Crystal  Space group  Case  Functional  Remark  Result
gas-phase reaction SiBr2(CH3)2 → SiBr(CH2)(CH3) + HBr  -  -  PBE0-D3(BJ)  the same calculation in ωB97M-V missed its lab check on main-group barriers; the saddle lies below the separated products  enthalpy of activation at 298 K for a single step 299.3 kJ/mol; activation entropy of an individual reaction step at 298 K and 1 bar 20 J/(mol K)
the hcp Ru(0001) / C11b WSi2(110) junction  -  listed from the bottom up, matched at 3:1 surface cells, strained by up to 2%, close-packed rows parallel  DFT-PBEsol  the same calculation in r2SCAN missed its lab check; an idealized interface  work of adhesion between lower Ru and upper WSi₂ 5.23 J m⁻²
CH2CNCH adsorbed on Al-terminated RuAl(100)  -  -  RPBE//rev-vdW-DF2  the same calculation in rev-vdW-DF2 missed its lab check  E_f [CH₄(g)/NH₃(g)/H₂(g) reference] 5.17 eV
bare (111)-oriented gold surface  -  ordered monolayer of the carboxylic acid C13H26O2 (R-COOH → RCOO* + ½ H2, R = dodecyl), 4.58 molecules per nm², 1 per cell  optB88-vdW on rev-vdW-DF2 geometries  this kind of calculation missed its lab check; such changes were mostly too negative; noisy by about 0.05 eV; without the herringbone reconstruction  work function difference (coated minus uncoated) -0.83 eV
c-silicon  -  W in an interstitial position, charge +1, spin 1/2, about C3v symmetry, nucleus: Si with 4 Si at 2.35 to 2.37 Å, 5.93 Å from the atom with the most spin, mean of 3 alike  DFT-HSE06  sensitive to the k-mesh  site spin magnetisation (Voronoi-cell integration) 0.007 electrons; s contribution to the site's PAW-sphere spin magnetisation 0.001 electrons; p contribution to the site's PAW-sphere spin magnetisation 0.003 electrons
Σ37 (743)[-111] symmetric tilt grain boundary in fcc Rh  -  -  RPBE  not checked against measurements  ideal work of separation 3.06 J m⁻²
beta-silicon nitride  -  Ge dopant on a N site, charge +2, spin 1/2, on the N site with 3 Si at a mean 1.73 Å, about C1 symmetry, nucleus: N with 3 Si at 1.68 to 1.75 Å, 3.24 Å from the atom with the most spin  r2SCAN on HSE06 geometries  this charge is never the stable one  ¹⁴N quadrupole coupling constant e²qQ/h -1.90 MHz; site spin magnetisation (Voronoi-cell integration) 0.044 electrons
a-InGaZnO (In:Ga:Zn = 1:1:4)  -  Zn atom (bonded to 4 O; 3.97 Å from the defect) at an O vacancy (charge 0; the missing O was bonded to 1 In, 1 Ga and 2 Zn; nearest metals Ga at 1.6 Å, Zn at 1.7 Å, In at 2.4 Å, Zn at 2.6 Å and Zn at 3.3 Å)  HSE06 on r2SCAN geometries  such values missed their lab check; a learned potential made the glass  nuclear quadrupole coupling constant C_Q of ⁶⁷Zn -15.6 MHz
Al₆Re  No. 63  Al randomly substituted for Re, 6.1 per 100 lattice sites, or 43% of the Re sites  LDA on PBEsol geometries  the perfect host distorts too  electronic density of states at the Fermi energy, N(E_F) 0.37 states/(eV atom)
bixbyite indium(III) oxide  No. 206  H–O defect pair (Hᵢ–Oᵢ), in its lowest form at each charge  DD-r2SCAN  the pair may not be bound; the supercell may bias an open shell's anisotropy; not checked against measurements  minimum eigenvalue of the elastic dipole tensor P(q = +2), electron chemical potential at the VBM (positive for a defect that expands the host) 11.8 eV; intermediate principal value of the elastic dipole tensor (positive = expansive) for charge state +2, Fermi level at the VBM 14.8 eV; elastic dipole tensor, max. principal value (q = +2, E_F at VBM, > 0 for expansion) 20.0 eV
scission of surface-bound SiCl(CH₃)₂ into surface-bound SiClCH₃ and CH₃ on Ru(0001)  -  -  harmonic transition-state theory on r2SCAN+rVV10//rev-vdW-DF2  the same calculation in rev-vdW-DF2 missed its lab check on barriers  base-10 logarithm of the forward reaction rate constant in s⁻¹ at 200 °C 10.3; base-10 logarithm of the forward reaction rate constant in s⁻¹ at 300 °C 10.6; base-10 logarithm of the forward reaction rate constant in s⁻¹ at 400 °C 10.8; log₁₀(k_−1/s⁻¹), reverse step, per site with θ = 1 for each reacting adsorbate, T = 300 °C 5.2
w-Al₀.₆₇Sc₀.₃₃N with mutually compensating cation and nitrogen vacancies (2.08% and 2.08% of the respective sublattices)  -  stress-free, one quasi-random Al31Sc16N47 cell, uniform polarization reversal through the layered hexagonal structure  DFT-PBEsol  -  P_s along c (ΔP/2) 94.5 μC cm⁻²
amorphous InGaZnO₄  -  O atom (bonded to 1 In, 1 Ga and 1 Zn; 3.94 Å from the defect) at interstitial H (charge +1; as a hydroxyl; nearest metals Ga at 2.4 Å, Ga at 2.5 Å, In at 2.5 Å, In at 2.6 Å and Zn at 3.3 Å)  LAK on r2SCAN geometries  such values missed their lab check; a learned potential made the glass  nuclear quadrupole coupling constant C_Q of ¹⁷O 3.21 MHz
heavily doped SiGe (F-43m) with 3.12% substitution of Si by Bi ([Bi] = 7.3×10²⁰ cm⁻³)  -  ordered alloy, periodic array of neutral dopants, at the undoped r2SCAN lattice, no spin-orbit coupling  HSE06 on r2SCAN geometries  not checked against measurements  fraction of spectral weight remaining in the unfolded band at the Fermi surface (FS) 65 %; relative Bi weight in the band's Fermi-surface states 8.3 %; projected weight of the undoped band on the atom to be replaced, at the Fermi surface 1.5 %
NiAl  Pm-3m  free-standing 0.65 nm diameter [111] nanowire, 14 atoms per repeat, as Al7Ni7, 300 K, current along the wire  RPBE on rescaled r2SCAN geometries  not checked against measurements  Sharvin conductance 4.77 G₀; ballistic conductance per unit cross-sectional area 1.08 ×10¹⁵ S/m²; ballistic conductance per unit area normalised by its bulk value 1.03; relative conductivity σ/σ_bulk (constant-τ approximation, same τ for both) 0.825
AlCl3 adsorbed on bare Nb(110)  -  coverage 0.81 per nm², intact  r2SCAN+rVV10  at best metastable, as a reacted form is lower in r2SCAN+rVV10  adsorption-induced deformation energy of the surface 0.21 eV; ΔE_def of the adsorbate 0.86 eV; E_int between the deformed adsorbate and surface -3.77 eV; nonlocal vdW term of the adsorption energy -0.45 eV; change in zero-point energy upon adsorption 0.00 eV; highest harmonic ν̃ of the adsorbate 471 cm-1